* C4HfScTa2 in No. 10: DFT (r2SCAN) absorption of a small sphere in water (400 to 700 nm) 12 μm²/μm³, absorption of a small sphere in water (700 to 1350 nm) 12 μm²/μm³